## amorphous Hf0.3Te0.7Ox
r²SCAN results
remark: a learned potential made the glass
static dielectric constant: 17.1

## amorphous Si0.79Na0.21O1.68
r²SCAN results
remark: a learned potential made the glass
static dielectric constant: 5.12

## amorphous silicon barium oxynitride (Si0.75Ba0.25O0.949N0.534)
r²SCAN results
remark: a learned potential made the glass
static dielectric constant: 8.94

## amorphous zirconium hafnium aluminum oxynitride (Zr0.69Hf0.24Al0.07O0.786N0.786)
r²SCAN results
remark: a learned potential made the glass
static dielectric constant: 25.3

## amorphous Al0.3Si0.3Mg0.26P0.14O1.66
r²SCAN results
remark: a learned potential made the glass
static dielectric constant: 6.42

## amorphous Ti0.59Ba0.41O1.59
r²SCAN results
remark: a learned potential made the glass
static dielectric constant: 17.3

## amorphous Al0.51Si0.25Zr0.24O1.75
r²SCAN results
remark: a learned potential made the glass
static dielectric constant: 9.99

## amorphous La0.5Pb0.5O1.25
r²SCAN results
remark: a learned potential made the glass
static dielectric constant: 20.2

## amorphous La0.31Al0.07Te0.62O1.81
r²SCAN results
remark: a learned potential made the glass
static dielectric constant: 17.2

## amorphous AlSrOxNy (Al:Sr = 54:46, O:N = 79:21)
r²SCAN results
remark: a learned potential made the glass
static dielectric constant: 11.5

## amorphous In0.82Ga0.1Ge0.08O1.54
r²SCAN results
remark: a learned potential made the glass
static dielectric constant: 15.5

## amorphous hafnium oxynitride (HfO1.021N0.653)
r²SCAN results
remark: a learned potential made the glass
static dielectric constant: 23.9

## amorphous silicon-carbon-nitrogen-hydrogen (20 at.% Si, 26 at.% C, 14 at.% N and 40 at.% H, ρ = 2.172 g/cm³)
r²SCAN results
remark: a learned potential made the glass
static dielectric constant: 6.07

## amorphous In0.39Si0.26Sn0.26Zn0.09O1.72
r²SCAN results
remark: a learned potential made the glass
static dielectric constant: 12.7

## amorphous Si0.54B0.35Ti0.11O1.82
r²SCAN results
remark: a learned potential made the glass
static dielectric constant: 4.62

## amorphous Sb23Ge14Se63
r²SCAN results
remark: a learned potential made the glass
static dielectric constant: 16.2

## amorphous hafnium zirconium oxynitride (Hf0.8Zr0.2O0.8N0.8)
r²SCAN results
remark: a learned potential made the glass
static dielectric constant: 26.3

## amorphous calcium silicon aluminum oxynitride (Ca0.4Si0.4Al0.2O0.947N0.368)
r²SCAN results
remark: a learned potential made the glass
static dielectric constant: 10.5

## amorphous Al61Mg23B16 oxynitride with 47% N
r²SCAN results
remark: a learned potential made the glass
static dielectric constant: 8.91

## amorphous Hf0.88Al0.12O1.94
r²SCAN results
remark: a learned potential made the glass
static dielectric constant: 18.1

## amorphous Te0.32Ge0.31Se0.3Sb0.07
r²SCAN results
remark: a learned potential made the glass
static dielectric constant: 19.4

## amorphous Si94Sr6 oxynitride with 53% N
r²SCAN results
remark: a learned potential made the glass
static dielectric constant: 7.16

## amorphous Ti81Hf11Bi8 oxide
r²SCAN results
remark: a learned potential made the glass
static dielectric constant: 31.1

## amorphous Sb0.4Se0.36Te0.24
r²SCAN results
remark: a learned potential made the glass
static dielectric constant: 38.4

## amorphous In33Ga29Zn21Sn17 oxide
r²SCAN results
remark: a learned potential made the glass
static dielectric constant: 13.9

## amorphous Ge0.64Hf0.21Ti0.09Bi0.06O1.97
r²SCAN results
remark: a learned potential made the glass
static dielectric constant: 10.5

## amorphous Al0.52Ba0.25P0.23O1.6
r²SCAN results
remark: a learned potential made the glass
static dielectric constant: 8.86

## amorphous Hf70La30 oxynitride with 50% N
r²SCAN results
remark: a learned potential made the glass
static dielectric constant: 25.1

## amorphous In0.37Hf0.25Ga0.2Zn0.18O1.54
r²SCAN results
remark: a learned potential made the glass
static dielectric constant: 15.1

## amorphous Se0.55Ge0.25As0.14Te0.06
r²SCAN results
remark: a learned potential made the glass
static dielectric constant: 11.6

## amorphous Hf30Zr30Ta28La12 oxide
r²SCAN results
remark: a learned potential made the glass
static dielectric constant: 19.5

## amorphous aluminum silicon yttrium oxynitride (Al0.4Si0.3Y0.3O1.37N0.187)
r²SCAN results
remark: a learned potential made the glass
static dielectric constant: 10.1